When Ca₃MoO₆ (No. 14) is calculated with r2SCAN+rVV10, the ρ is 4.10 g/cm³, the E_hull (compound itself excluded from the hull) is 3 meV per atom and the cohesive energy per atom is 5.96 eV per atom. We ran r²SCAN on Ti₅₃AgC₂₇N₂₇ (No. 1) and found that its ρ is 5.22 g/cm³, its E_hull (compound itself excluded from the hull) is 55 meV per atom, its cohesive energy per atom is 6.86 eV per atom and its total DOS at the Fermi energy is 0.30 per eV per atom. When Rb24Pb7SnF48 (P-1) is calculated with r²SCAN, the ρ is 4.57 g/cm³, the E_hull (compound itself excluded from the hull) is 21 meV per atom and the cohesive energy per atom is 3.79 eV per atom. We ran r2SCAN+rVV10 on Li₃BaAg (No. 194) and found that its ρ is 3.40 g/cm³, its E_hull (compound itself excluded from the hull) is 36 meV per atom, its cohesive energy per atom is 2.11 eV per atom and its total DOS at the Fermi energy is 0.40 per eV per atom. We ran LDA on CoSbSe (No. 10) and found that its ρ is 8.08 g/cm³, its E_hull (compound itself excluded from the hull) is 99 meV per atom and its total DOS at the Fermi energy is 0.56 per eV per atom. In the lab, CoSbSe (marcasite type, Pnnm) shows a density of 7.68 g/cm³ (298 K, X-ray density). We ran r²SCAN on YScS₂ (No. 166) and found that its ρ is 4.24 g/cm³, its E_hull (compound itself excluded from the hull) is 21 meV per atom, its cohesive energy per atom is 5.69 eV per atom and its total DOS at the Fermi energy is 0.49 per eV per atom. We ran r²SCAN on SrAl2O4 (C2) and found that its ρ is 3.54 g/cm³, its E_hull (compound itself excluded from the hull) is 14 meV per atom and its cohesive energy per atom is 6.21 eV per atom. When PmCd2Sn (P4/mmm) is calculated with r²SCAN, the ρ is 8.19 g/cm³, the E_hull (compound itself excluded from the hull) is -18 meV per atom and the total DOS at the Fermi energy is 0.32 per eV per atom. When calcium titanate (No. 148) is calculated with r²SCAN, the ρ is 3.73 g/cm³, the E_hull (compound itself excluded from the hull) is 49 meV per atom and the cohesive energy per atom is 6.46 eV per atom. Experiment gives CaTiO3 (perovskite, Pnma) a density of 4 g/cm³ (specific gravity). We ran r2SCAN+U+rVV10 on rhombohedral bismuth telluride and found that its ρ is 7.59 g/cm³ and its E_hull (compound itself excluded from the hull) is -64 meV per atom. Measurements on it find a density of 7.73 g/cm³ (tetradymite). We ran rev-vdW-DF2 on Sb2Se2S (R3m) and found that its ρ is 5.50 g/cm³ and its E_hull (compound itself excluded from the hull) is 23 meV per atom. When 1T-hafnium diselenide (spin polarisation off) is calculated with r2SCAN+rVV10, the ρ is 7.38 g/cm³ and the cohesive energy per atom is 5.58 eV per atom. Experimentally, HfSe2 (P-3m1) has a density of 7.46 g/cm³.